We ran r²SCAN on the (100) surface of MgPb in Pmma (8.0 Å film) (remark: doubtful: it includes the strain energy of another functional's geometry) and found that its E_surf is 0.40 J/m2.
We ran mBJ on SiGe3N4O2 in P1 and found that its electron effective mass is 0.43 m_0.
When a sheet of WMoS2Te2 in Cm (1 layer thick) is calculated with PET-OMat-S+D3(BJ) (machine-learned potential), the cleavage energy E_cl is 0.52 J/m2.
When In2SSe2 in Cm is calculated with LDA, the calculated band gap is 0.44 eV.
When the (100) face of Sc2AlN3 in Cmc21 (5.3-Å-thick slab) is calculated with PW91, the calculated band gap is 0.82 eV.
We ran GGA-PBE on the (001) surface of Mn in P4132 (5.9 Å film) (remark: doubtful) and found that its electronic DOS in a window of about ±0.2 eV centered on the Fermi energy is 1.514 states/eV per atom.
We ran PBE0 on the (101) face of SnSi2 in I41/amd (4.0 Å thick hydrogen-passivated film) and found that its ionization potential is 5.47 eV.
We ran r²SCAN on zinc on the nickel site in Ni2B (dinickel boride) in I4/mcm (substitution level 1/16) and found that its substitution energy E_sub is 0.50 eV.
When CsGaS2-mC16 in C2/c is calculated with HSE, the calculated band gap is 4.12 eV.
We ran HSE06@PBE on the (0001) face of beta-trisilicon tetranitride (4.3-Å-thick slab) and found that its calculated band gap is 2.70 eV. In experiments on bulk Si3N4 (amorphous), the band gap is 5.0 eV (stoichiometric).
When the neutral germanium vacancy (4-fold site) in ordered Ge1.5Si1.5N4 in R-3m (calculated in a cell of 28 atoms) is calculated with GGA-PBE, the calculated largest eigenvalue gap in the neighborhood of the Fermi level is 2.157 eV and the calculated occupied-unoccupied gap is 0.000 eV.
We ran GGA-PBE on the (110) face of NbRu2Al in P4/mmm (6.5-Å-thick slab) and found that its E_vac − E_F is 4.63 eV.
When Mg3S2Se in C2/m (+2% biaxial strain in the (11-20) plane ({110} of the parent cubic lattice)) is calculated with LDA, the unit-cell edge length a is 6.523 angstrom, the unit-cell parameter b is 3.653 angstrom and the c lattice constant is 9.226 angstrom.
When Cs2O6BrCl in Cm is calculated with MACE-MPA-0 (machine-learned potential), the bulk elastic modulus is 12 GPa.
When a sheet of Nb3MoS8 in R3m (2-layer slab) is calculated with GGA-PBEsol, the E_vac − E_F is 6.25 eV.
We ran r²SCAN+D4 on the (11-20) face of wurtzite magnesium monoxide (8.3-Å-thick slab) and found that its E_surf is 1.63 J/m2. In the lab, MgO (Fm-3m) shows a mean surface energy of 1 J/m² (298 K, in vacuum).
We ran PET-OMat-S+D3(BJ) (machine-learned potential) on As substituting for Se (next to 3 Mo) in MoWS3Se in P3m1 (1 in 6) and found that its substitution energy E_sub is 1.10 eV.
We ran GGA-PBE on zinc on the mercury site (next to 1 Se and 3 Te) in ordered HgSe0.5Te0.5 in P3m1 (substitution level 1/18) and found that its substitution energy E_sub is -0.73 eV.
When aluminum on the germanium site (site 2 of 5) in ordered Ge0.8Si0.2 in I-4m2 (doped with 12.5% aluminum) is calculated with GGA-PBE, the unit-cell edge length a is 4.006 angstrom, the c lattice constant is 28.99 angstrom, the average distance from the impurity site to the 4 nearest atoms is 2.516 angstrom and the change in cell volume per atom is 1.013 %.
We ran GGA-PBE on the (100) face of B3As2Sb in Imm2 (6.9-Å-thick slab) (remark: doubtful: it includes the strain energy of another functional's geometry) and found that its E_surf is 1.32 J/m2.
When the (100) face of La4Y2O9 in C2/m (13.5-Å-thick slab) is calculated with GGA-PBE, the ionization potential is 3.76 eV.
We ran GGA-PBEsol on antimony on the selenium site (site 2 of 5) in ordered MoSe1.25Te0.75 in P3m1 (substitution level 1/15) (remark: doubtful: it includes the strain energy of another functional's geometry) and found that its substitution energy E_sub is 1.83 eV.
We ran LDA on the neutral oxygen vacancy in t-hafnium(IV) oxide (biaxially strained by +2.25% in the (001) plane, supercell of 24 atoms, hafnium-rich) and found that its formation energy is 0.99 eV.
We ran GGA-PBEsol on titanium(IV) oxide(B) and found that its calculated band gap is 2.70 eV. Measurements on it find a band gap of 3.0 eV (TiO2 (B), n-type).